Within PBEsol+DMFT, La2TiZnAs2O2 (P-4m2) is found to have a maximum dynamically screened moment of a d shell in the paramagnetic state of 0.486 μB, a largest instantaneous d-shell moment m_inst of 1.697 μB and a ratio of the quasiparticle effective mass to the band mass of 1.349.